Simulation summary

Ni2AgAl3 (P4/mmm) was studied in r2SCAN+rVV10, where its resistivity times mean free path, ρλ (along c) equals 9.673 10⁻¹⁶ Ω m².
Within PBEsol, LaRuGe (P63/mmc) is found to have a resistivity times mean free path, ρλ (along c) of 17.86 10⁻¹⁶ Ω m².
Hf1 Pt1 Sr1 (#129) was studied in r²SCAN, where its resistivity times mean free path, ρλ (along c) equals 95.36 10⁻¹⁶ Ω m².
Within PBEsol, CaZn3Al (I4mm) is found to have a resistivity times mean free path, ρλ (along c) of 9.538 10⁻¹⁶ Ω m².
C1 N1 Ta2 Ti2 (#164) was studied in r²SCAN, where its resistivity times mean free path, ρλ (along c) equals 14.39 10⁻¹⁶ Ω m².
AlB2-type vanadium diboride (#191) was studied in PBEsol, where its resistivity times mean free path, ρλ (along c) equals 6.314 10⁻¹⁶ Ω m².
copper germanide (#139) was studied in r²SCAN (remark: doubtful: two programs disagree under PBEsol), where its resistivity times mean free path, ρλ (along c) equals 11.04 10⁻¹⁶ Ω m².
SrLaAg2Sn2 (P-3m1) was studied in r²SCAN, where its resistivity times mean free path, ρλ (along c) equals 23.33 10⁻¹⁶ Ω m².
Ba1 Ge2 Ni1 Rh1 (#119) was studied in r²SCAN, where its resistivity times mean free path, ρλ (along c) equals 41.99 10⁻¹⁶ Ω m².
Within r²SCAN, Nb1 Pt1 Si1 (#129) is found to have a resistivity times mean free path, ρλ (along c) of 10.01 10⁻¹⁶ Ω m².
Cu1 Ga1 Zr1 (#187) was studied in r²SCAN, where its resistivity times mean free path, ρλ (along c) equals 54.79 10⁻¹⁶ Ω m².
B4 Ti1 Y1 (#191) (lattice fixed to that of YZrB4) was studied in PBEsol, where its resistivity times mean free path, ρλ (along c) equals 15.37 10⁻¹⁶ Ω m².